First-principles data

| formula | case | functional | remark | C_Q (e²qQ/h) of ¹⁷O [MHz] |
|---|---|---|---|---|
| low-density amorphous structure of InGaZnO4 at 5.24 grams per cubic centimetre | O atom (bonded to 1 In and 2 Ga at 1.85 to 2.24 Å), defect-free, quenched sample 7 | r2SCAN with semicore states | such values missed their lab check; a learned potential made the glass | 5.09 |